Computed values

Q: What does r²SCAN with HSE06's opening give for amorphous SiO2/predominantly crystalline HfO2 with an oxide layer of 75% molybdenum and 25% titanium (remark: a learned potential made the glass)?
A: The computed slab gap is 3.240 eV.

Task: estimate the r²SCAN+rVV10 result for orthorhombic Pt2Ge3(100) on cubic PrHg(110).
Answer: work of separation 2.41 J/m², shortest distance across 2.64 Å and contact potential 1.41 eV

Task: estimate the r²SCAN+rVV10 result for rhombohedral Bi(0001) on hexagonal ZrNi3(0001).
Answer: work of separation 1.77 J/m², shortest distance across 2.56 Å and contact potential -0.58 eV

Task: estimate the r²SCAN+rVV10 result for cubic Pt(111) on triclinic In4Sn3O12(001) (remark: this method failed a lab check: work of separation).
Answer: work of separation 1.48 J/m²

Q: What does r²SCAN with HSE06 band edges give for GdB6 on GaN(0001) (remark: this method failed its lab check; 4f levels left out)?
A: The electron barrier is 0.70 eV and the hole barrier is 2.45 eV.

Q: What does r²SCAN with HSE06 band edges give for Mo3Ir/HfO2 (remark: a learned potential made the glass; doubtful)?
A: The hole barrier is 3.915 eV.

Q: What does HSE06 give for Al_Si at the CoSi2/Si(001) interface with 0.5 ML Co (1.69 x 10^14 cm^-2) (remark: the contact is strongly strained; an idealized interface; the same calculation in r2SCAN failed its lab check)?
A: The segregation energy (from the interior of Si) is -1.39 eV, the segregation energy (from the interior of CoSi2) is -0.28 eV and the partition energy (inside CoSi2 less inside Si) is -1.11 eV.

Q: What does r²SCAN+rVV10 with HSE06 band edges give for a film of cubic InP(110) on trigonal Ba3MgNb2O9(11-20)?
A: The valence offset (film less substrate) is 2.73 eV and the conduction offset (film less substrate) is -0.14 eV.

Q: What does HSE06 give for Pt(311) contact on GaN(10-10) with N replaced by Te at the interface (2.02 x 10^14 cm^-2) (remark: a lone dopant may differ; an idealized interface; the same calculation in r2SCAN failed its lab check on Si and Ge)?
A: The energy relative to the main interface site (in place of N, in the interior of GaN) is 5.70 eV, the energy relative to the main interface site (in place of N, in the third atomic layer of GaN) is 3.06 eV and the energy relative to the main interface site (in place of N, in the interface) is 0.00 eV.

Q: What does r²SCAN+rVV10 give for orthorhombic TaB(010) on cubic GaN(100)?
A: The shortest distance across is 2.11 Å and the interface dipole is -2.92 eV.

Task: estimate the r²SCAN with HSE06 band edges result for the InGaAs2(110)–ErSi interface (remark: this method failed a lab check: a barrier's change between two contacts on one III–V crystal; this method failed a lab check: a barrier's change between two nitrides or other such compounds on Si or Ge; 4f levels left out).
Answer: electron barrier -0.29 eV and hole barrier 0.80 eV

Q: What does r2SCAN give for As-terminated ErAs(001)/GaAs(001) contact with O dopant on the interfacial As site (0.78 x 10^14 cm^-2) (remark: the reference site may not be converged; an idealized interface; this method failed its lab check on Si and Ge)?
A: The segregation energy (from the interior of GaAs) is -2.78 eV and the segregation energy (from the interior of ErAs) is -1.10 eV.

Q: What does r2SCAN give for interstitial chlorine segregated at the NiSi(100)/Si(111) interface (1.3 x 10^14 cm^-2) (remark: another sort of site lies lower; the contact is strongly strained; a lone dopant may differ; an idealized interface; this method failed its lab check)?
A: The energy relative to the main interface site (as an interstitial, in the interior of Si) is 1.41 eV, the energy relative to the main interface site (as an interstitial, in the interface) is 0.00 eV, the energy relative to the main interface site (in place of Si, in the first atomic layer of Si) is -0.66 eV, the energy relative to the main interface site (as an interstitial, in the interior of NiSi) is 3.44 eV and the energy relative to the main interface site (in place of Si, in the interior of NiSi) is 1.35 eV.

Q: What does HSE06 + SOC give for CdS0.5Se0.5/In0.5Al0.5As0.6875Sb0.3125 on GaSb(110) (remark: this method failed a lab check: barrier for electrons)?
A: The electron barrier from the first layer into the second is 0.416 eV.

Task: estimate the HSE06 with r²SCAN's spin-orbit shift result for the 2D heterostructure MgAl2S4/MoSe2.
Answer: computed lower sheet's gap 1.795 eV and computed upper sheet's gap 3.018 eV

Task: estimate the r²SCAN+rVV10 result for cubic Ag(100) on 4H SiC(10-10).
Answer: shortest distance across 2.19 Å and interface dipole -0.85 eV